formula, space group, system, method, remark, result, experiment
Sc2ZnGeO6, R3, -, HISS+SOC, without LO-TO splitting, maximum zone-center phonon frequency (no LO-TO splitting) 713 1/cm, -
Sc2NaCuO4, R-3m, 2 + 2 superlattice, r2SCAN, -, V/N 13.5 A^3/atom, -
CaIn2P2, R-3m, on the lattice of SrIn2P2, revTPSS, -, calculated E_gap 0.34 eV, -
2H-SiC, P63mc, -, GW (G₀W₀@HSE06), -, calculated smallest direct gap 5.464 eV, "SiC (3C, F-43m): smallest direct gap 6.0 eV (298 K)"
Hf3IrAl3Si2, P-62m, -, HSE06, doubtful: it includes the strain energy of another functional's geometry, E_form -0.79 eV per atom, -
cubic perovskite CsVF3, -, -, GAM, -, E_form -2.66 eV per atom, -
Mn2AlIn3, Fmmm, -, HSE06, -, V/N 22.6 A^3/atom, -
MgPd5Se, P4/mmm, -, LAK, -, density of states within about 0.2 eV of the Fermi energy 0.360 states/eV per atom, -